First-principles data

1. clean Si(100) (p(2×2), buckled dimers), one impact of a neutral 50 eV Ar atom, incident at 75° from the normal, on a line that passes 0.90 Å from Si at the top and 1.96 Å from Si 0.7 Å below the top, slab at 0 K: r2SCAN+rVV10 on r2SCAN geometries (remark: not checked against measurements; one trajectory, not a mean; too near zero to tell its sign) residual energy change ΔE (relaxed slab and departed species at rest minus unperturbed slab and free projectile) 0.18 eV